r2SCAN+rVV10 gives the etch step (*Si)2(*SiCl)SiCl + HCl(g) → (*Si)2SiCl2 + *SiHCl (HCl breaking the Si-Si dimer bond; biaxially strained by -2%) on Cl-terminated Si(100)-(2×1) (one Cl per dimer atom) (A_cell = 1.14 nm²) a length of the new Si-Cl bond in the product of 2.07 Å and a length of the new Si-H bond in the product of 1.51 Å.